DFT results

r²SCAN+rVV10 run on RbNaCd2Br6 (R3) finished: minimum Cd–Br interatomic distance = 2.74 angstrom, minimum Na–Br interatomic distance = 3.04 angstrom, minimum Rb–Br interatomic distance = 3.26 angstrom
r2SCAN meta-GGA run on Sr2CuAl7 (P-4m2) (remark: metallic, and in good metals electrons carry most of the heat) finished: bulk/shear modulus ratio = 1.73, longitudinal acoustic velocity = 5.71 km s⁻¹, transverse sound velocity = 3.27 km s⁻¹, mean sound speed = 3.63 km s⁻¹, Debye temperature = 390 K, minimum lattice thermal conductivity κ_min = 0.89 W/(m·K)
r²SCAN+rVV10 run on Ag2NiV2Te6 (P-1) finished: average partial charge on silver by Bader partitioning = 0.18 e, average partial charge on nickel by Bader partitioning = 0.16 e, average partial charge on vanadium by Bader partitioning = 1.11 e, average partial charge on tellurium by Bader partitioning = -0.46 e
HSE06 hybrid DFT run on C14H8Cl2N4O2 (C2/m) finished: calculated minimum direct band gap = 4.63 eV, calculated band gap with SOC = 4.62 eV
r²SCAN+rVV10 shifted to the HSE06 gap run on C12H16Br2CuN4O4 (P2_1/c) finished: n (λ = 589 nm, E at 14° to c) = 1.53, nb(589 nm) = 1.80, index of refraction at 35° to the a-axis for a wavelength of 589 nm = 1.81
r2SCAN meta-GGA run on RaMgSi (P4/nmm) finished: solar absorptance αs (opaque) = 55 %, light transmittance τv of a 10 nm layer = 21 %, width of the energy range where the principal components of Re ε differ in sign = 0.00 eV, avg. Im ε_inter for λ from 800 to 2500 nm = 4.8
r2SCAN meta-GGA run on Ti4Ni15Sb (P4/mmm) finished: width of the energy range where the principal components of Re ε differ in sign = 0.00 eV, avg. Im ε_inter for λ from 800 to 2500 nm = 43
r2SCAN meta-GGA run on Y2NiRh2Si3 (Amm2) finished: volume-normalized absorption cross section of a small nanosphere in water (400–700 nm) = 22 μm²/μm³, volume-normalized absorption cross section of a small nanosphere in water (700–1350 nm) = 6.0 μm²/μm³